{"formula": "Ge2SbSc4", "sg": "#122", "xc": "LDA", "density of states within about 0.4 eV of the Fermi level [states/eV per atom]": 0.762}
{"formula": "IrLaZn", "sg": "#74", "xc": "PBEsol", "density of states within about 0.4 eV of the Fermi level [states/eV per atom]": 0.655}